First-principles data

alpha-quartz SiO2 (P3221), defect pair of carbon at the oxygen position and carbon at the oxygen position; HSE; net spin moment at charge 0: 0 Bohr magnetons; net spin moment at charge -1: 1 Bohr magnetons
cubic Y2O3 (Ia-3), defect pair of interstitial oxygen and interstitial oxygen; HSE; net spin moment at charge +2: 2 Bohr magnetons; net spin moment at charge +1: 1 Bohr magnetons; net spin moment at charge 0: 0 Bohr magnetons; net spin moment at charge -2: 0 Bohr magnetons
wurtzite GaN (P63mc), Mn on Ga's site next to interstitial N; HSE; net spin moment at charge +2: 1 Bohr magnetons; net spin moment at charge +1: 2 Bohr magnetons; net spin moment at charge 0: 3 Bohr magnetons; net spin moment at charge -1: 4 Bohr magnetons
zinc-blende ZnSe (F-43m), defect pair of aluminum at the zinc position and indium at the zinc position; HSE; net spin moment at charge +2: 0 Bohr magnetons; net spin moment at charge 0: 0 Bohr magnetons